DFT results

a-InGaZnO (In:Ga:Zn = 1:2:1), O atom (bonded to 2 In and 1 Ga; 3.13 Å from the defect) at an O vacancy with one H 2.3 Å away (charge -1; as H on metal; the missing O was bonded to 1 In, 2 Ga and 1 Zn; the metals nearest to the vacant site are Ga at 1.6 Å, In at 1.7 Å, Ga at 2.5 Å, Zn at 2.6 Å and In at 3.7 Å) | r2SCAN meta-GGA (remark: not checked against measurements; a learned potential made the glass; metals trap two of the electrons, and in HSE06 such forms are almost never as stable as charge +1; without the cell's charged background, about 0.2 eV higher per unit of positive charge; with the core hole its sign may differ) | O 1s binding energy shift in the initial-state approximation, relative to the O mean in the pristine film -0.55 eV | O 1s binding energy shift without final-state effects, relative to the same atom in the absence of the defect -0.22 eV